Calculated properties

Task: estimate the LMBJ result for CaLi4AsP (P2/m, monoclinic).
Answer: computed band gap 1.73 eV

Q: What does WC give for Zr2ScRhCu2Al3 (Amm2, orthorhombic) (remark: doubtful: the average over energy may be far from the value at the Fermi level itself, and can even change the other way)?
A: The DOS within ~0.4 eV of EF is 0.795 states/eV per atom.

Q: What does DFT-LDA give for KNiAu3C6N6 (P312, trigonal)?
A: The computed largest gap near EF is 1.428 eV and the computed HOMO-LUMO energy gap ΔEHL is 1.428 eV.

Task: estimate the rVV10 result for a nanosheet of TiSnPtS6 (Cm, monoclinic) (2-layer stack) (remark: doubtful).
Answer: electron band mass 1.82 mₑ

Q: What does HSE06 hybrid DFT give for BaSrMn2F12 (R-3m) (remark: doubtful: it includes the strain energy of another functional's geometry)?
A: The formation energy per atom is -3.12 eV/atom.

Q: What does PET-OMat-S (machine-learned potential) give for antiferroelectric sodium cyanide (Pmmn, orthorhombic)?
A: The volume is 16.7 Å^3/atom.

Task: estimate the HISS result for the (110) surface of Fe4IrAl5 (P4/mmm) (4.1 Å film) (remark: doubtful: it includes the strain energy of another functional's geometry).
Answer: γ_surf 1.11 J m⁻²

Q: What does revTPSS give for a neutral Au-site vacancy in Ba2AgAuAs2 (P-6m2, hexagonal) (supercell size: 24 atoms)?
A: The DOS within ~0.4 eV of EF is 0.196 states/eV per atom.

Task: estimate the HSE06 hybrid DFT result for a neutral Gd-site vacancy in GdCu4In (F-43m, cubic) (supercell size: 24 atoms) (remark: doubtful: the k-mesh, or the interpolation on it, may be too coarse).
Answer: total spin moment per cell 21.25 Bohr magnetons

Q: What does r2SCAN+SOC give for a neutral vanadium-site vacancy (site 3 of 4) in ZrTa3V8 (P3m1, trigonal) (36-atom supercell, referenced to the pure elements) (remark: doubtful: it includes the strain energy of another functional's geometry)?
A: The ΔEf is 2.56 eV.

Q: What does MACE-MPA-0 (machine-learned potential) give for a neutral Mg-on-Cd antisite defect (site 2 of 2) in Mg2CdZnO4 (Pm, monoclinic) (32-atom supercell, referenced to the pure elements)?
A: The ΔEf is -3.38 eV.

Q: What does r2SCAN meta-GGA give for Ca3Ni2Sn4 (010) (C2/m, monoclinic) (4.6 Å thin film)?
A: The mean nearest-neighbour (NN) spacing is 2.631 Å, the slab thickness d between the centres of the outermost atoms is 2.951 Å and the minimum interatomic distance is 2.444 Å.

Q: What does DFT (PBEsol) give for the (110) surface of Ti4TaFe5 (P4/mmm) (4.2 Å film)?
A: The γ_surf is 2.60 J m⁻².

Task: estimate the HSE06 hybrid DFT result for MgPd2As (001) (Pnma, orthorhombic) (5.6 Å thin film).
Answer: work function Φ 4.55 eV

Q: What does DD-r2SCANH give for Mg6ZrO8 (Fm-3m, cubic)?
A: The computed largest gap near EF is 8.117 eV and the computed HOMO-LUMO energy gap ΔEHL is 8.117 eV.

Q: What does r2SCAN meta-GGA give for RhNiSi2Ge2 (Cm, monoclinic)?
A: The volume is 15.0 Å^3/atom.

Q: What does HISS give for Mo substituting for W in Ti2WC2 (R3m, rhombohedral) (x_Mo = 14.3%)?
A: The DOS within ~0.4 eV of EF is 0.178 states/eV per atom.

Q: What does MACE-MPA-0 (machine-learned potential) give for CrRu2 (Pnma, orthorhombic) (remark: without LO-TO splitting)?
A: The top zone-centre optical mode is 243 cm-1.

Task: estimate the HSE06 hybrid DFT result for BaSr2CrF8 (110) (P-1, triclinic) (7.1 Å thin film).
Answer: maximum local spin moment 3.293 Bohr magnetons

Task: estimate the DFT (PBEsol) result for the (001) surface of PdAu2In6 (Immm) (13.7 Å film).
Answer: γ_surf 0.77 J m⁻²

Task: estimate the HSE06+D3(BJ) result for a neutral Hf-site vacancy (site 2 of 4) in Hf4SSe3Te4 (Pm, monoclinic) (supercell size: 24 atoms) (remark: doubtful: the cell, or its vacuum, may be too small for this result).
Answer: DOS within ~0.4 eV of EF 0.222 states/eV per atom

Task: estimate the DFT (PBEsol) result for the (100) surface of Zr3NbBi (C2/m) (10.9 Å film).
Answer: DOS within ~0.2 eV of EF 1.068 states/eV per atom

Task: estimate the HISS result for BaYNO (100) (Pca21, orthorhombic) (10.7 Å thin film).
Answer: computed minimum direct band gap 2.194 eV

Q: What does DFT-LDA give for Fe substituting for Al in sodalite-type C4A3 (1 out of 12)?
A: The computed largest gap near EF is 1.762 eV and the computed HOMO-LUMO energy gap ΔEHL is 1.762 eV.